Pb3Mg2S5 (R-3m), on the lattice of Pb3Cd2S5 by r2SCAN meta-GGA => average nearest-neighbor distance ⟨dNN⟩ 2.830 Å, average of the 6 shortest interatomic distances from the Mg site 2.732 Å
Cd2Zn3Se4Te (R3m), on the lattice of Mg2Zn3Se4Te by r2SCAN meta-GGA => average nearest-neighbor distance ⟨dNN⟩ 2.497 Å, average of the 4 shortest interatomic distances from the Cd site 2.667 Å
Nb3Co4Zn (R-3m), on the lattice of Cr3Co4Zn by r2SCAN meta-GGA => average nearest-neighbor distance ⟨dNN⟩ 2.366 Å, Nb-site bond distance averaged over the first neighbor shell 2.585 Å
SnSeTe (P63mc), on the lattice of TiSeTe by r²SCAN+rVV10 => average nearest-neighbor distance ⟨dNN⟩ 2.737 Å, average of the 6 shortest interatomic distances from the Sn site 2.771 Å